Calculated properties

Ta substituting for Rh at the Σ3 (111)[1-10] symmetric tilt grain boundary in CsCl-type RhAl, substituting on the most open Rh site, one solute atom per 0.61 nm²
functional: r2SCAN meta-GGA
remark: not checked against measurements
segregation energy relative to a substitutional site in bulk RhAl (negative = favorable segregation): -1.73 eV